Computed values

anatase TiO2 [I41/amd], Sc on Ti's site by HSE06 hybrid DFT (remark: less sure for a partly filled d or f shell; the host's gap is unsure; not checked against measurements) -> (1−/1+) charge transition level above the VBM 0.97 eV, (1−/1+) charge transition level below the CBM 2.70 eV
amorphous Ga-Zn oxide (Ga:Zn = 5:1), O atom (bonded to 2 Ga and 1 Zn; 3.76 Å from the defect) at an O vacancy holding one H (charge +1; as H on metal; the missing O was bonded to 3 Ga; nearest metals Ga at 1.8 Å, Ga at 2.1 Å, Ga at 2.9 Å, Ga at 3.1 Å and Ga at 3.7 Å) by r2SCAN meta-GGA (remark: such values missed their lab check; a learned potential made the glass; includes a lasting rearrangement of the glass) -> ¹⁷O quadrupole coupling constant (C_Q) 6.08 MHz, quadrupolar asymmetry parameter η_Q 0.32